With r2SCAN+rVV10, we obtain for a (331) slab of vacancy-ordered double perovskite cesium chloroplatinate (2 Cl termination above CsCl) an outer atoms move out from slab middle (Cl) of -0.04 Å.
With r2SCAN meta-GGA, we obtain for a (001) slab of scottyite (Cu₂BaSi₂O₇) (2 O termination above 2 Cu) an outer atoms move out from slab middle (O) of 0.06 Å.